Q: What does dielectric-dependent range-separated hybrid r2SCAN give for Hf-substitutional Co in freestanding ML 1T-HfS2 (remark: such values missed their lab check)?
A: The (-/2-) defect level above the top of the valence band is 1.74 eV, the (-/2-) defect level below the bottom of the conduction band is 1.31 eV and the CTL (-1/-2) w.r.t. vacuum is -5.75 eV.

Q: What does G0W0@r2SCAN + r2SCAN relaxation energies give for chromium at an interstitial site in ordered PbZr0.5Ti0.5O3 (space group No. 160) (remark: a lower state may be missing; less sure for a partly filled d or f shell; an unsure finite-size correction; the host's gap is unsure; not converged with the cell's size; not checked against measurements)?
A: The (6+/5+) defect level above the top of the valence band is 0.55 eV.

Q: What does DFT-HSE06 give for substitutional SH on the N site in a freestanding h-BN monolayer (remark: such values missed their lab check)?
A: The (+/0) defect level above the top of the valence band is -0.31 eV, the CTL (+1/0) w.r.t. vacuum is -6.88 eV, the (0/-) defect level above the top of the valence band is 5.97 eV and the CTL (0/-1) w.r.t. vacuum is -0.60 eV.

Q: What does DFT-HSE06 give for S-substitutional As in freestanding ML 1T-SnS2 (remark: such values missed their lab check)?
A: The (+/-) defect level above the top of the valence band is 1.35 eV, the (+/-) defect level below the bottom of the conduction band is 1.17 eV and the CTL (+1/-1) w.r.t. vacuum is -6.09 eV.

Q: What does r2SCAN with HSE06 band edges give for tantalum at an interstitial site in zinc blende BP (space group No. 216) (remark: a lower state may be missing; spin-orbit coupling matters here, and is left out; less sure for a partly filled d or f shell; a charge may not be stable)?
A: The (2+/+) defect level above the top of the valence band is 0.19 eV and the (2+/+) defect level below the bottom of the conduction band is 1.77 eV.

Task: estimate the DFT-HSE06 result for the arsenic-chlorine pair (As(Si)–Cl(i)) in diamond cubic Si (space group No. 227) (most favourable atomic arrangement for each defect charge) (remark: the pair may not be bound).
Answer: (2+/0) defect level above the top of the valence band 0.45 eV, dε(+2/0)/dP, referenced to the VBM -7 meV/GPa and d[E_C − ε(+2/0)]/dP -11 meV/GPa

Q: What does DFT-HSE06 give for F on C's site next to N on C's site in 4H-SiC (space group P63mc) (in its lowest form at each charge) (remark: the pair may not be bound; not checked against measurements)?
A: The (2+/0) defect level above the top of the valence band is 2.24 eV, the dε(+2/0)/dP, referenced to the VBM is 12 meV/GPa and the d[E_C − ε(+2/0)]/dP is -9 meV/GPa.

Q: What does rev-vdW-DF2 give for F adatom on free-standing monolayer phosphorene (remark: such values missed their lab check)?
A: The (+/0) defect level above the top of the valence band is 0.02 eV, the (+/0) defect level below the bottom of the conduction band is 0.76 eV, the CTL (+1/0) w.r.t. vacuum is -5.13 eV, the (0/-) defect level above the top of the valence band is 0.76 eV, the (0/-) defect level below the bottom of the conduction band is 0.02 eV and the CTL (0/-1) w.r.t. vacuum is -4.39 eV.

Q: What does DFT-HSE06 give for an arsenic atom occupying a fluorine lattice site in rutile MgF2 (space group No. 136) (remark: the host's gap may be too narrow)?
A: The (0/-) defect level above the top of the valence band is 6.86 eV, the (0/-) defect level below the bottom of the conduction band is 2.60 eV, the (-/2-) defect level above the top of the valence band is 7.69 eV and the (-/2-) defect level below the bottom of the conduction band is 1.77 eV.

Q: What does DFT-HSE06 give for a substitutional antimony impurity in C (space group No. 227) (total spin moment of 0 μB in the +1 charge state and 1 μB in the 0 charge state)?
A: The (+/0) defect level above the top of the valence band is 5.13 eV and the (+/0) defect level below the bottom of the conduction band is 0.16 eV.

Q: What does DFT-HSE06 give for a platinum atom occupying a tungsten lattice site in 2H-WSe2 (remark: spin-orbit coupling matters here, and is left out; not converged with the cell's size; less sure for a partly filled d or f shell)?
A: The (+/0) defect level above the top of the valence band is 0.22 eV and the (+/0) defect level below the bottom of the conduction band is 1.29 eV.

Q: What does r2SCAN+rVV10 + spin-orbit coupling give for an adatom of Ru on free-standing monolayer 2H-MoTe2 (remark: the same atoms are lower as another defect; such values missed their lab check)?
A: The (+/0) defect level above the top of the valence band is 0.06 eV, the (+/0) defect level below the bottom of the conduction band is 0.97 eV, the CTL (+1/0) w.r.t. vacuum is -4.88 eV, the (0/-) defect level above the top of the valence band is 0.96 eV, the (0/-) defect level below the bottom of the conduction band is 0.08 eV and the CTL (0/-1) w.r.t. vacuum is -3.98 eV.

Task: estimate the DFT-HSE06 result for the germanium-hydrogen pair (Ge(Al)–H(i)) in wurtzite AlN (most favourable atomic arrangement for each defect charge) (remark: the pair may not be bound; not checked against measurements).
Answer: (0/2-) defect level above the top of the valence band 5.11 eV, dε(0/-2)/dP, referenced to the VBM 31 meV/GPa and d[E_C − ε(0/-2)]/dP 13 meV/GPa

Q: What does DFT-HSE06 give for P_S point defect in unsupported puckered 2D SnS (remark: the defect holds the carrier little better than the perfect sheet does; an unsure charge correction; such values missed their lab check)?
A: The (2+/+) defect level above the top of the valence band is -0.30 eV, the (2+/+) defect level below the bottom of the conduction band is 2.53 eV and the CTL (+2/+1) w.r.t. vacuum is -5.51 eV.

Task: estimate the r2SCAN with HSE06 band edges result for a copper atom occupying an aluminum lattice site in rhombohedral AlF3 (remark: less sure for a partly filled d or f shell; an unsure finite-size correction; the host's gap may be too narrow; this method missed its lab check).
Answer: (-/2-) defect level above the top of the valence band 9.32 eV and (-/2-) defect level below the bottom of the conduction band 1.20 eV

Task: estimate the DFT-HSE06 result for an oxygen-site vacancy in monoclinic HfO2 (space group No. 14) (4-fold Hf-coordinated O site, mean distance 2.20 Å, total magnetic moment 1 μB for q = +1 and 0 μB for q = 0, metastable configuration for q = +1).
Answer: (+/0) defect level above the top of the valence band 3.67 eV and (+/0) defect level below the bottom of the conduction band 2.04 eV

Q: What does r2SCAN+rVV10 give for two adjacent S vacancies on the same face of suspended single-layer 1T-PtS2 (remark: an unsure charge correction; such values missed their lab check)?
A: The (2+/+) defect level above the top of the valence band is -0.56 eV, the (2+/+) defect level below the bottom of the conduction band is 2.63 eV and the CTL (+2/+1) w.r.t. vacuum is -7.24 eV.

Q: What does r2SCAN with HSE06 band edges + a polaron self-interaction correction give for a lanthanum atom occupying a silicon lattice site in α-Si3N4 (space group No. 159) (Wyckoff position 6c, coordinated by 4 N at an average distance of 1.74 Å) (remark: less sure for a partly filled d or f shell; the host's gap may be too narrow; this method missed its lab check)?
A: The (0/-) defect level above the top of the valence band is 2.66 eV and the (0/-) defect level below the bottom of the conduction band is 3.47 eV.

Task: estimate the DFT-HSE06 result for a nitrogen atom occupying a selenium lattice site in orthorhombic GeSe (remark: not converged with the cell's size; a charge may not be stable; not checked against measurements).
Answer: (+/0) defect level above the top of the valence band 0.09 eV, (+/0) defect level below the bottom of the conduction band 1.26 eV, (0/-) defect level above the top of the valence band 0.16 eV and (0/-) defect level below the bottom of the conduction band 1.20 eV

Q: What does DFT-HSE06 give for the aluminum-vacancy pair (Al(Zn)–V(Zn)) in wurtzite ZnO (most favourable atomic arrangement for each defect charge) (remark: not checked against measurements)?
A: The (0/-) defect level above the top of the valence band is 0.83 eV, the dε(0/-1)/dP, referenced to the VBM is -12 meV/GPa and the d[E_C − ε(0/-1)]/dP is 28 meV/GPa.

Q: What does r2SCAN with HSE06 band edges give for interstitial Ru in ScAl7N8 (space group Cm) (an ordered alloy) (remark: a lower state may be missing; not converged with the cell's size; less sure for a partly filled d or f shell; the host's gap may be too narrow)?
A: The (-/2-) defect level above the top of the valence band is 4.36 eV and the (-/2-) defect level below the bottom of the conduction band is 0.98 eV.

Q: What does G0W0@r2SCAN + r2SCAN relaxation energies give for a tungsten atom occupying a lithium lattice site in ferroelectric LiTaO3 (space group No. 161) (remark: spin-orbit coupling matters here, and is left out; less sure for a partly filled d or f shell; an unsure finite-size correction; the host's gap is unsure; not converged with the cell's size; not checked against measurements)?
A: The (5+/4+) defect level above the top of the valence band is 3.26 eV.

Q: What does rev-vdW-DF2 give for Se-site Ga in free-standing GaSe single layer (remark: such values missed their lab check)?
A: The (0/-) defect level above the top of the valence band is 1.14 eV, the (0/-) defect level below the bottom of the conduction band is 0.73 eV and the CTL (0/-1) w.r.t. vacuum is -4.88 eV.

Q: What does DFT-HSE06 give for Y adatom on free-standing monolayer InSe (remark: a charge is only barely stable; such values missed their lab check)?
A: The (2+/+) defect level above the top of the valence band is 0.10 eV, the (2+/+) defect level below the bottom of the conduction band is 2.17 eV and the CTL (+2/+1) w.r.t. vacuum is -6.34 eV.